First-principles data

1. SiO₂(101) (α-cristobalite, 4.9 surface Cl/nm²), reaction RuO4 → RuO4 (which only trades O with the surface, and is left with no bond to it), 1.63 nm² cell, gas at 10 Pa: transition-state theory on optB88-vdW//r2SCAN+rVV10 (remark: r2SCAN+rVV10 missed its lab check on sticking probabilities; a product has no bond to the surface, and might desorb; other bonds change too; with estimated vibrations) log10 of the net rate per site in s⁻¹, ignoring competing reactions (150 °C) -28.1, log10 of the net rate per site in s⁻¹, ignoring competing reactions (250 °C) -22.7, log10 of the net rate per site in s⁻¹, ignoring competing reactions (350 °C) -19.0, log10 of the net rate per site in s⁻¹, ignoring competing reactions (450 °C) -16.3
2. bare W(110) surface, reaction ZrCp(NMe2)3 → Zr(C5H5)(NMe2)2* + NMe2* (ZrCp(NMe2)3 = (cyclopentadienyl)tris(dimethylamido)zirconium) at a full inhibitor layer of (dimethylamino)trimethylsilane (bound by SiMe3(NMe2) → SiC5H14N* + ½ H2; 2.0 per nm²), 1.48 nm² cell, gas at 10 Pa: transition-state theory on optB88-vdW//r2SCAN+rVV10 (remark: not checked against measurements; a product has no bond to the surface, and might desorb; an unconfirmed saddle; the inhibitors move aside, over an unknown barrier; the product can fall back, so it assumes a further step that takes 1 s; with estimated vibrations) log10 of the net rate per site in s⁻¹, ignoring competing reactions (150 °C) -29.5, log10 of the net rate per site in s⁻¹, ignoring competing reactions (250 °C) -25.2, log10 of the net rate per site in s⁻¹, ignoring competing reactions (350 °C) -22.4
3. bare Cu(111) surface, reaction AlH3(NMe3) → AlH3* + NMe3* (AlH3(NMe3) = trihydrido(trimethylamine)aluminium) at a full inhibitor layer of butanethiol (bound by BuSH → C4H9S* + ½ H2; 6.1 per nm²), less one molecule per cell,, 1.48 nm² cell, gas at 10 Pa: transition-state theory on r2SCAN+rVV10 (remark: not checked against measurements; a by-product's leaving isn't counted; a higher saddle may lie on the way; from a constrained structure, not a true saddle; other bonds change too; the product can fall back, so it assumes a further step that takes 1 s; the top may be a constrained point on the way into the layer; with estimated vibrations) log10 of the net rate per site in s⁻¹, ignoring competing reactions (150 °C) -3.0, log10 of the net rate per site in s⁻¹, ignoring competing reactions (250 °C) -4.9, log10 of the net rate per site in s⁻¹, ignoring competing reactions (350 °C) -6.2
4. amorphous HfO₂ film surface with an areal OH density of 6.7/nm², reaction [C4H9S]* + Y(MeCp)3 → MeCp* + [C4H9S]Y(MeCp)2 (Y(MeCp)3 = tris(methylcyclopentadienyl)yttrium) at a full inhibitor layer of butanethiol (bound by BuSH + OH* → C4H9S* + H2O; 3.3 per nm²), less one molecule per cell,, 1.19 nm² cell, gas at 10 Pa: transition-state theory on r2SCAN+rVV10 (remark: not checked against measurements; from a constrained structure, not a true saddle; one patch of a glass that a learned potential made; the constraint may raise the top; the products lie above the transition state; the separated products may be too high; with estimated vibrations) log10 of the net rate per site in s⁻¹, ignoring competing reactions (150 °C) -17.7, log10 of the net rate per site in s⁻¹, ignoring competing reactions (250 °C) -12.6, log10 of the net rate per site in s⁻¹, ignoring competing reactions (350 °C) -10.8